1. Si(110), with one H on each top Si atom, reaction Si-H* + SiH4 → Si-SiH3* + H2, 1.25 nm² cell, gas at 10 Pa: transition-state theory on r2SCAN+rVV10 (remark: not checked against measurements) log10(A_des / s⁻¹) for the gaseous product at 250 °C 11.4, log10 of the rate coefficient for desorption of the gaseous product in s⁻¹ at 250 °C 11.9
2. methyl-terminated amorphous SiO2 with residual OH (2.8 Si-CH3 and 1.4 OH per nm²), a model of SiOCH, reaction O-H* + HBpin → O-B(pin)* + H2 (HBpin = pinacolborane), 1.45 nm² periodic slab, gas held at 10 Pa: transition-state theory on r2SCAN+rVV10 (remark: not checked against measurements; one patch of a glass that a learned potential made; the slab may have a lower form) log10(A_des / s⁻¹) for the gaseous product at 250 °C 11.9, log10 of the rate coefficient for desorption of the gaseous product in s⁻¹ at 250 °C 12.0